Computed values

| Compound | Case | Theory | Remark | Result |
|---|---|---|---|---|
| HCO adsorbed on Ir(211) precovered with 1.6 hfac per nm² | 1.82 nm² cell, hfac: hexafluoroacetylacetonate | rev-vdW-DF2 | - | adsorbate net charge from Bader charge analysis -0.26 e; work function shift upon adsorption -0.07 eV; maximum harmonic vibrational wavenumber of the adsorbate 2903 cm-1 |
| atomic Al adsorbed on Al-terminated γ-TiAl(110) precovered with 15.3 Al per nm² | 1.37 nm² cell | rev-vdW-DF2 | - | adsorbate net charge from Bader charge analysis -0.05 e; work function shift upon adsorption 0.01 eV; maximum harmonic vibrational wavenumber of the adsorbate 188 cm-1 |
| MoCl₅ on freestanding 1L-WSe₂ | coverage 0.66 per nm², intact | r2SCAN+rVV10 | the gap nearly closes, so it's sensitive to the cell and method | Q_Bader(adsorbate), net -0.25 e; VL shift upon adsorption 0.49 eV; modulus of the adsorbate's Hirshfeld-projected spin magnetic moment 1.22 μ_B |
| atomic H adsorbed on Ru/Si-terminated CsCl-type RuSi(110) precovered with 16.5 Ru per nm² | 0.97 nm² cell | rev-vdW-DF2 | the program warned about an electronic state | adsorbate net charge from Bader charge analysis -0.23 e; work function shift upon adsorption -0.02 eV; maximum harmonic vibrational wavenumber of the adsorbate 1308 cm-1 |
| Al(CH₃)₃ adsorbed on the Rh-precovered (15.8 nm⁻²), Al/Rh-terminated (110) surface of RhAl | 1.01 nm² cell | rev-vdW-DF2 | a bond is so stretched that an adsorbate may be little more than its pieces; an adsorbed state may be short-lived; it may split as it lands | adsorbate net charge from Bader charge analysis 0.91 e; work function shift upon adsorption -0.66 eV; maximum harmonic vibrational wavenumber of the adsorbate 3021 cm-1 |
| Al(N(CH3)2) adsorbed on Al/Ru-terminated RuAl(110) | - | rev-vdW-DF2 | - | adsorbate net charge from Bader charge analysis 1.01 e; Δφ on adsorption at 1.01 nm² per adsorbate -0.33 eV; maximum harmonic vibrational wavenumber of the adsorbate 2978 cm-1 |
| SiMe3(NMe2) adsorbed on GaAs(110), with one OH on each top Ga and one H on each top As | coverage 0.74 per nm², intact | r2SCAN+rVV10 | the surface is metastable, as it has a lower form; at best metastable, as a reacted form is lower in r2SCAN+rVV10 | Q_Bader(adsorbate), net 0.05 e; VL shift upon adsorption -0.47 eV |
| RhCl₃ on MnP-type RhSi(011) (axes b < a < c), Si termination, precovered with 20.2 Rh per nm² | 1.58 nm² cell | rev-vdW-DF2 | an adsorbed state may be short-lived; it may split as it lands | adsorbate net charge from Bader charge analysis -0.86 e; work function shift upon adsorption 0.12 eV; maximum harmonic vibrational wavenumber of the adsorbate 244 cm-1 |